Simulation summary

Task: estimate the optB88-vdW//r²SCAN+rVV10 result for the reaction MoCp2H2 → C10H11Mo* + H* (by C-H scission; MoCp2H2 = bis(cyclopentadienyl)dihydridomolybdenum) at a full inhibitor layer of acetylacetone (enol) (bound by Hacac → C5H7O2* + ½ H2; 3.3 per nm²) on clean Mo(110) (1.54 nm² periodic slab model) (remark: not checked against measurements; a product has no bond to the surface, and might desorb).
Answer: reaction energy to the adsorbed products, relative to the separated reactants 1.22 eV

Q: What does optB88-vdW//rev-vdW-DF2 give for CH2C(O)CHC(CH2)O* + O* → CH2C(O)CHC(CH)O* + OH* on Ru(10-11) (remark: not checked against measurements)?
A: The reaction energy E_rxn, non-interacting separate adsorbates is 0.83 eV.

Task: estimate the RPBE//rev-vdW-DF2 result for the H2* + I* -> HI* + H* step on the Cu(111) slab (remark: not checked against measurements).
Answer: reaction energy E_rxn, non-interacting separate adsorbates 1.25 eV

Task: estimate the rev-vdW-DF2 result for AlH(CH3)* → AlH* + CH3* on Al/Ni-terminated NiAl(110) (remark: this method puts whole depositions too far uphill).
Answer: reaction energy E_rxn, non-interacting separate adsorbates 0.83 eV

Task: estimate the r²SCAN+rVV10 result for the reaction C2H2(g) → C2H2* (addition to dangling bonds; one C atom bonds to each site) at the two atoms of one dimer (bare Si and bare Si) on otherwise H-covered 3C-SiC(001)-2×1 (1.52 nm² simulation cell) (remark: not checked against measurements).
Answer: energy of the product relative to the separated reactants -3.63 eV

Q: What does r²SCAN+rVV10//rev-vdW-DF2 give for BBr_ads → B_ads + Br_ads on the (110) surface of tungsten (remark: not checked against measurements)?
A: The reaction energy E_rxn, non-interacting separate adsorbates is -0.97 eV.

Q: What does optB88-vdW//rev-vdW-DF2 give for the surface reaction TiI4* + AlH2* → AlH2I* + TiI3* on the Al-terminated γ-TiAl(110) surface (remark: this method puts whole depositions too far uphill; an adsorbed state has a lower form, perhaps behind a barrier; a bond is so stretched that an adsorbate may be little more than its pieces)?
A: The reaction energy E_rxn, non-interacting separate adsorbates is -1.67 eV.

Task: estimate the rev-vdW-DF2//r²SCAN+rVV10 result for the reaction [C4H9S]* + Ru(tmm)(CO)3 → [C4H9S]Ru(tmm)(CO)2* + CO (Ru(tmm)(CO)3 = tricarbonyl(trimethylenemethane)ruthenium) at a full inhibitor layer of butanethiol (bound by BuSH + OH* → C4H9S* + H2O; 3.0 per nm²), less one molecule per cell, on hydroxylated m-ZrO2(-111) surface (4.5 bridging OH/nm²) (1.33 nm² periodic slab model) (remark: not checked against measurements).
Answer: reaction energy to the adsorbed products, relative to the separated reactants 0.05 eV and ΔE_rxn (separated reactants → separated products) 0.17 eV

Q: What does rev-vdW-DF2 give for the reaction Si2H6* → SiH3SiH2* + H* on Ni/Si-terminated NiSi(111) precovered with 1.9 acac per nm² (1.54 nm² cell, acac: acetylacetonate) (remark: not checked against measurements)?
A: The reaction energy E_rxn, non-interacting separate adsorbates is -1.01 eV.

Q: What does HSE06-D3(BJ)//r²SCAN+rVV10 give for the reaction O-H* + SiMe3(NMe2) → O-SiMe3* + HNMe2 (SiMe3(NMe2) = (dimethylamino)trimethylsilane) on (2×1)-reconstructed Si(100) with each dimer capped by one OH and one H (OH groups all on the same side of the row) (1.18 nm² periodic slab model) (remark: not checked against measurements)?
A: The reaction energy to the adsorbed products, relative to the separated reactants is -1.37 eV, the ΔE_rxn (separated reactants → separated products) is -1.03 eV and the ΔE_des (gaseous product) is 0.34 eV.

Task: estimate the r²SCAN+rVV10 result for the reaction Si-O + H2O → Si-OH + H-O of one molecule with one Si-O bond in amorphous Si2N2O network (for one 1.63 Å Si–O bond selected for low transition-state energy, attacked Si coordinated by 3 O and 1 N, leaving O by 2 Si, Si–O–Si angle 122°) (remark: this method missed its lab check on reaction energies; a learned potential made the glass; the attacked bond doesn't fully break).
Answer: E(product) − E(empty glass) − E(free molecule) -0.59 eV

Task: estimate the rev-vdW-DF2//r²SCAN+rVV10 result for the reaction [C6H6N]* + MoOF4 → F* + [C6H6N]MoOF3* at a full inhibitor layer of aniline (bound by aniline → C6H6N* + ½ H2; 4.5 per nm²) on pristine TiN(100) (1.78 nm² periodic slab model) (remark: not checked against measurements; other bonds change too).
Answer: ΔE_rxn (separated reactants → separated products) 0.27 eV